At the r²SCAN+rVV10 level, Be1 Cd1 S2 [I-42d] shows an energy above competing phases of 29 meV/atom.
According to r2SCAN, Al31 F1 Mn1 O47 [P1] has an energy above competing phases of 119 meV/atom.
According to r²SCANh, AgBiCu23As7S32 [P-42m] has an energy above competing phases of 17 meV/atom.
According to r2SCAN, B32 F3 Mg8 Sc24 [P3m1] has an energy above competing phases of 29 meV/atom, a cohesive energy of 5.53 eV/atom and a states at Fermi level of 0.47 per eV per atom.
At the r2SCAN level, Ca7 O10 Sc2 [P-1] shows an energy above competing phases of 40 meV/atom.
According to r2SCAN, Co3 Th1 [R-3m] has an energy above competing phases of 28 meV/atom and a states at Fermi level of 0.63 per eV per atom.
At the r²SCAN+rVV10 level, NaSn8Ge22MoTe32 [Cm] (remark: with spin-orbit coupling) shows an energy above competing phases of 66 meV/atom.
According to r2SCAN, As1 Ge8 Sb2 Te5 Zr8 [Cmm2] has an energy above competing phases of 28 meV/atom and a states at Fermi level of 0.21 per eV per atom.
According to r2SCAN, rhenium diboride (ReB2) [R-3m] has an energy above competing phases of 80 meV/atom.
According to r²SCAN+rVV10, Be2 H3 N1 Te2 [Cmc21] has an energy above competing phases of -27 meV/atom.
At the r2SCAN level, Al3 O12 Pr3 V2 [Ia-3d] shows an energy above competing phases of 39 meV/atom.
At the r²SCAN+rVV10 level, K1 Mg1 Na1 Se4 Sn1 [P422] shows an energy above competing phases of 34 meV/atom.
According to r2SCAN, Cu4 Pd2 Pt1 [R-3m] has an energy above competing phases of 47 meV/atom, a cohesive energy of 4.30 eV/atom and a states at Fermi level of 0.42 per eV per atom.
According to r²SCAN+rVV10, Cs1 Li2 Sb1 [P-3m1] has an energy above competing phases of 76 meV/atom.
According to r²SCAN+rVV10, Al1 Cu1 Hg1 Te4 Zn1 [I-4] has an energy above competing phases of 3 meV/atom.
At the r²SCAN+rVV10 level, Rb3NbTeS3 [Pnma] shows an energy above competing phases of 11 meV/atom.
According to r²SCAN+rVV10, Cd3 Hg1 Se3 Te1 [R3m] (remark: with spin-orbit coupling) has an energy above competing phases of 42 meV/atom.
According to r2SCAN, C1 Ca3 O5 [Pnma] has an energy above competing phases of 68 meV/atom.
According to r2SCAN, La6Nd4Ir23 [C2/m] has an energy above competing phases of 40 meV/atom.
At the r2SCAN level, Al1 Nb1 O3 [P-62m] shows an energy above competing phases of 27 meV/atom.
According to r2SCAN, B8 Hf3 Hg2 N1 Pb1 Sc3 [P3m1] (remark: with spin-orbit coupling) has an energy above competing phases of 93 meV/atom.
According to r2SCAN, B2 K1 La1 Na2 Pd6 [P6/mmm] has an energy above competing phases of 39 meV/atom and a states at Fermi level of 0.36 per eV per atom.
At the r2SCAN level, Al2 B8 C2 Ta3 Ti5 [P63/mmc] shows an energy above competing phases of 38 meV/atom.
At the r2SCAN level, Er2 Ni1 Ru1 Si1 Sn2 Te1 [P4/nmm] shows an energy above competing phases of 32 meV/atom.
According to r2SCAN, Ba1 Bi1 Cs1 O6 Te1 [P4/nmm] has an energy above competing phases of 3 meV/atom.
According to r²SCAN+rVV10, Ba1 In7 Sc6 Te14 [R-3] (remark: with spin-orbit coupling) has an energy above competing phases of 62 meV/atom.
At the r2SCAN level, YPb2Sn [Cmcm] shows an energy above competing phases of 32 meV/atom and a states at Fermi level of 0.44 per eV per atom.
At the r2SCAN level, B4 Bi1 O12 Sc3 [C2/c] shows an energy above competing phases of -1 meV/atom.
At the r²SCAN+rVV10 level, HgSc2F6 [Fd-3m] (remark: with spin-orbit coupling) shows an energy above competing phases of 74 meV/atom.
According to r2SCAN, Mo23Rh4Al3 [P4/mmm] has an energy above competing phases of 53 meV/atom and a states at Fermi level of 0.59 per eV per atom.
At the r2SCAN level, N31 Ti29 [P-1] shows an energy above competing phases of -6 meV/atom, a cohesive energy of 6.65 eV/atom and a states at Fermi level of 0.30 per eV per atom.
At the r2SCAN level, ZrNbSi [I4/mmm] shows an energy above competing phases of 6 meV/atom and a states at Fermi level of 0.45 per eV per atom.